DFT results

NpH$_{3}$ (space group P$\bar{3}$m1, no. 164), ε$_{biax}$ = +2.4% in the (0001) plane by DFT-PBEsol => atomic volume 10 Å3/atom
W$_{2}$TiTaSi$_{4}$C$_{8}$ (space group Cm, no. 8) by PET-OMAD-S (machine-learned potential) => atomic volume 12 Å3/atom
AuPt$_{2}$NiSc$_{4}$ (space group R$\bar{3}$m, no. 166) by DFT-PBEsol => atomic volume 17 Å3/atom
W$_{2}$Zr$_{5}$ (space group R$\bar{3}$m, no. 166) by HISS => atomic volume 21 Å3/atom